Computed values

compound & space group & case & functional & calculated smallest direct gap [eV] & measured \\
\hline
cristobalite-type boron phosphate & I4̄ & - & HSE03 & 9.458 & - \\
gamma-InSe & R3m & +1.2% biaxial strain in the (0001) plane & r2SCANh & 0.996 & unstrained InSe (rhombohedral, R3m): smallest direct gap 1.35 eV \\
Sc2InAlN4 & P4mm & - & ωB97X & 6.296 & - \\
Mg₃Cd₃S₄Se₂ & P4mm & - & evGW0@r2SCAN & 2.486 & - \\
MgLi₂SnSe₃Te & Cm & - & r2SCAN+SOC & 1.516 & - \\
H2AlCl5 & P1 & - & HSE06+D3(BJ) & 6.862 & - \\
iodine bromide & P2₁/c & - & DD-PBE0 & 2.074 & - \\
B₄P₂AsSb & Amm2 & at 7.5 gigapascals & HSE06 & 1.368 & - \\